DFT results

## SSeW (No. 160), 2D slab, 3 layers
HSE06@PBE results
remark: doubtful
conduction band minimum below the vacuum level: 2.95 eV

## ordered Mg$_{0.8}$Zn$_{0.2}$S (No. 12)
HSE06@PBE results
calculated widest gap in the density of states around E$_{F}$: 2.902 eV
calculated E$_{LUMO}$ − E$_{HOMO}$: 2.902 eV

## CMo$_{2}$ (No. 60)
LDA results
near-Fermi-level density of states (DOS, window half-width ≈ 0.4 eV): 0.552 states/eV per atom

## ordered Ge$_{0.375}$Si$_{0.625}$ (No. 156), V$_{Ge}^{0}$ center (site 1 of 3), 32-atom cell
HSE06 results
remark: doubtful: the moment doesn't fit the electron count, so bands are partly filled on this k-mesh
calculated E$_{LUMO}$ − E$_{HOMO}$: 0.000 eV
net μ$_{spin}$ per cell: 0.547 μ_B
largest local magnetic moment (spin contribution): 0.136 μ_B

## PtNiSi2 (Pmn21), (100) surface, 5.3 Å film
PBE results
average nearest-neighbor distance: 2.309 Å
slab thickness d between the centres of the outermost atoms: 3.390 Å
shortest interatomic distance: 2.251 Å

## ordered W$_{0.25}$Mo$_{0.75}$Se$_{0.25}$Te$_{1.75}$ (No. 156), Sb$_{Te}$ center (site 4 of 7), 14.3% Sb
r2SCAN+rVV10 results
a-axis lattice constant: 3.489 Å
lattice constant c: 27.97 Å
mean distance between the dopant and its 3 nearest neighbours: 2.769 Å
atomic volume change ΔΩ/Ω$_{0}$: -1.689 %

## In2Ga2P3Bi (Cm)
PBEsol results
near-Fermi-level density of states (DOS, window half-width ≈ 0.4 eV): 0.106 states/eV per atom

## tetragonal O$_{3}$W(100) surface (No. 130), 13.1 Å film
PBEsol results
conduction band minimum below the vacuum level: 7.50 eV
lab value: O3W (P21/c): electron affinity = 6.4 eV

## rock-salt AgCl(001) surface (No. 225), 16.3 Å film
PBE results
calculated minimum direct band gap: 2.229 eV
lab value: bulk AgCl (Fm-3m): smallest direct gap = 5.15 eV (single crystal, direct transition at zone centre)

## MgHfTiO5 (Amm2)
MACE-MPA-0+D3(BJ) (machine-learned potential) results
bulk modulus B$_{0}$: 148 GPa

## tetrataenite (FeNi), (101) surface, 16.5 Å film
r2SCAN results
calculated band gap: 0.00 eV

## IPZn$_{2}$, 2D slab
HSE06@PBE results
remark: doubtful
conduction band minimum below the vacuum level: 2.30 eV

## AgCu$_{2}$Rh (No. 10)
PBEsol results
cell volume per atom: 13.4 Å³/atom

## C$_{3}$Nb$_{2}$Ta (No. 139)
PBE results
heat of formation: -0.63 eV/atom

## ordered Sc$_{0.5}$In$_{0.25}$Al$_{0.25}$N (No. 156)
PBE results
a-axis lattice constant: 3.464 Å
lattice constant c: 10.68 Å
density ρ: 4.305 g/cm³
average nearest-neighbor distance: 2.038 Å
shortest interatomic distance: 1.875 Å

## ordered Hf$_{0.5}$Zr$_{0.5}$GeO$_{4}$ (No. 5), V$_{O}^{0}$ center (site 2 of 2), 24-atom cell, from the pure elements
TPSS results
remark: doubtful: it includes the strain energy of another functional's geometry
defect formation enthalpy ΔH$_{f}$: 3.96 eV

## Ba$_{2}$FeNbO$_{6}$ (No. 123), N$_{O}$ center (next to 2 Nb), 8.33% N
PBE results
near-Fermi-level density of states (DOS, window half-width ≈ 0.4 eV): 0.187 states/eV per atom
spin polarization near the Fermi level: -6.28 %
net μ$_{spin}$ per cell: 8.49 μ_B
largest local magnetic moment (spin contribution): 3.546 μ_B

## Al$_{3}$Cu$_{2}$Ni, (10$\bar{1}$0) slab, about 7 Å thick ({211} on the underlying cubic axes), with Sn for the outermost Al
PBE results
E$_{vac}$ − E$_{F}$: 4.32 eV

## GaPd$_{2}$(001) surface (No. 62), 11.7 Å film
PBEsol results
near-Fermi-level density of states (DOS, window half-width ≈ 0.2 eV): 0.409 states/eV per atom

## ordered WSe$_{1.25}$S$_{0.75}$ (No. 8), P$_{S}$ center (site 1 of 3), 1 in 6
PBE+D3(BJ) results
a-axis lattice constant: 25.41 Å
b lattice parameter: 3.243 Å
lattice constant c: 5.606 Å
mean distance between the dopant and its 3 nearest neighbours: 2.406 Å
atomic volume change ΔΩ/Ω$_{0}$: -0.682 %

## ordered Ga$_{0.5}$Al$_{0.5}$Sb (No. 115)
GW (G0W0@PBE) results
calculated band gap: 0.95 eV

## Co$_{3}$Fe$_{3}$P$_{4}$ (No. 25)
LDA results
net spin moment: 0.40 μB per atom

## In$_{2}$Sb$_{3}$(10$\bar{1}$1) surface (No. 164), 14.3 Å film
AM05 results
near-Fermi-level density of states (DOS, window half-width ≈ 0.2 eV): 0.319 states/eV per atom

## Ag$_{2}$Ni$_{3}$Sn$_{2}$(001) surface (No. 12), 10.2 Å film
PBE results
E$_{vac}$ − E$_{F}$: 4.23 eV